Calculated properties

BiEu3O7 (P-1)
functional: r2SCAN meta-GGA
mh* (14° from b*): 4.8 m_0
hole effective mass at 5 degrees from the crystallographic c direction: 9.4 m_0
valence-band hole effective mass at an angle of 23° to the reciprocal axis a*: 13 m_0

Pd2Ni6N (Fm-3m)
functional: r2SCAN meta-GGA
average Bader charge of Ni: 0.32 e
average Bader charge of Pd: -0.38 e
average Bader charge of N: -1.15 e

AlCuMg (Fmmm)
functional: r2SCAN meta-GGA
width of the hyperbolic region: 0.00 eV
average imaginary part of the interband relative permittivity (800–2500 nm): 53

CuMn2Hf3 (P4/mmm)
functional: r2SCAN meta-GGA
cell volume per atom: 17.6 Å³ per atom

ScZr5Rh6 (Cmmm)
functional: r2SCAN meta-GGA
ΔEf: -0.84 eV atom⁻¹

KSi (potassium silicide) (P-43n)
functional: r2SCAN meta-GGA
shear modulus: 9.7 GPa
Young modulus: 24.5 GPa
Poisson's ratio: 0.27
mass per unit volume: 1.78 g/cm3
inverse volume compressibility: 17.8 GPa
universal anisotropic index: 0.13

C5H3BrN2S (P21/c)
functional: r²SCAN+rVV10
Bader volume averaged over C sites: 9.3 Å3
Bader volume averaged over H sites: 4.6 Å3
Bader volume averaged over N sites: 15.9 Å3
Bader volume averaged over S sites: 25.7 Å3
Bader volume averaged over Br sites: 33.1 Å3

K2Au(HF2)F4 (P-1)
functional: r2SCAN meta-GGA
ΔEf: -2.11 eV atom⁻¹

UNp2F11 (Ibam)
functional: r²SCAN+U
Np 5f PDOS per atom integrated over occupied states: 3.8
normalized first moment of the occupied Np 5f projected density of states about EF: -1.52 eV
F 2p PDOS per atom integrated over occupied states: 5.5
normalized first moment of the occupied F 2p projected density of states about EF: -5.63 eV

BiCaBaH (P4/nmm)
functional: r²SCAN+rVV10 shifted to the HSE06 gap
refractive index perpendicular to the c axis at 589 nm: 3.23
refractive index at 589 nm for light polarized along c: 3.92

Hf2CuSb3 (P-4m2)
functional: r2SCAN meta-GGA
wavelength of the reflectance dip: 410 nm
reflectance at the dip: 40 %

MgCaSe2 (Cmcm)
functional: r²SCAN+rVV10 shifted to the HSE06 gap
real part of the refractive index for E ∥ a at 589 nm: 2.35
refractive index at 589 nm for light polarized along b: 2.39
refractive index at 589 nm for light polarized along c: 2.45